Calculated properties

| Formula | Symmetry | Case | measured | Functional | Result |
|---|---|---|---|---|---|
| orthorhombic NaCoC | Cmce | double counting: fixed, kelvin: 600 | - | r²SCAN+DMFT at 600 K with a fixed double counting | magnetic-ion PDOS normalized to the total DOS at the poorer DMFT gap edge (0 when the gap is absent or determined by a wide band) 0.00 % |
| cubic HfOS (hafnium oxysulfide) | P2$_1$3 | - | - | derived from the RPA on the volume (on r²SCAN's orbitals) | RPA mass density 8.33 g/cm³ |
| monoclinic BiIn$_3$Te$_6$ | P2$_1$/m | - | - | r²SCAN+rVV10 | ΔH$_f$ -0.36 eV atom⁻¹ |
| Pd5C3Bi | P-3m1 | - | - | r2SCAN | ΔH$_f$ 0.15 eV atom⁻¹ |
| orthorhombic ScCr$_2$Co | Imma | - | - | r2SCAN | mass density 6.02 g/cm³; energy above the convex hull of competing phases 50 meV/atom; atomization energy per atom 4.03 eV atom⁻¹; DOS at the Fermi level 0.27 per eV per atom |
| ScVAsSe2 | C2/m | - | - | r²SCAN+rVV10 | maximum local magnetic moment 1.87 μ_B; saturation magnetization 0.00 T; abs(P(E$_F$)) 0.00 %; magnetic energy difference ΔE = E$_{other}$ − E$_{FM}$ (lowest-energy other order) -48 meV per magnetic atom |
| rhombohedral Na$_3$FeMo$_2$O$_9$ | R3m | - | - | r²SCAN+U | maximum local magnetic moment 3.82 μ_B; saturation magnetization 0.00 T; magnetic energy difference ΔE = E$_{other}$ − E$_{FM}$ (lowest-energy other order) -214 meV per magnetic atom |
| monoclinic AgTiNbO$_5$ | Cm | - | - | r²SCAN+rVV10 | V/N 12.5 A^3/atom |
| monoclinic YGa$_3$O$_6$ | P2/c | - | - | r2SCAN | ΔH$_f$ -2.52 eV atom⁻¹ |
| orthorhombic Ca$_4$NiO$_5$ | Pmma | - | - | r²SCAN+U | mass density 3.90 g/cm³; energy above the convex hull of competing phases 43 meV/atom |
| MoF4 | R-3 | - | - | r²SCAN+U+rVV10 | ΔH$_f$ -2.63 eV atom⁻¹ |
| orthorhombic-I ZrO2 | Pbca | - | bulk modulus 290 GPa (OI) | r2SCAN | compression modulus 225 GPa |
| monoclinic Zr$_2$GeN$_4$ | P2$_1$/m | - | - | r2SCAN | mass density 5.79 g/cm³; energy above the convex hull of competing phases 8 meV/atom; atomization energy per atom 6.17 eV atom⁻¹ |
| monoclinic Sr$_2$Al$_2$O$_5$ | Cc | - | - | PET-MAD, harmonic, on a structure that the potential relaxed and DFT didn't | wavenumber of the lowest-lying q = 0 optical phonon computed with an ML potential (negative for an unstable mode) 81 1/cm; highest Γ-point phonon frequency without LO-TO splitting (machine-learning potential) 903 1/cm; lowest vibrational wavenumber among modes that double the unit cell (machine-learned force field, negative when imaginary) 64 1/cm; MLIP minimum phonon frequency ω$_{min}$ (negative if imaginary, otherwise 0) 0 1/cm; phonon ω$_{max}$ (MLIP) 939 1/cm; ⟨ω$_{ph}$⟩ (ML potential) 378 1/cm |
| monoclinic P$_4$O$_9$ (tetraphosphorus nonaoxide) | P2$_1$/m | - | - | r²SCAN+rVV10 | mass density 2.76 g/cm³; energy above the convex hull of competing phases 45 meV/atom; atomization energy per atom 5.12 eV atom⁻¹ |
| triclinic Mn$_2$Si$_3$O$_8$ | P-1 | - | - | r2SCAN | shear elastic modulus 33 GPa; E-modulus 80 GPa |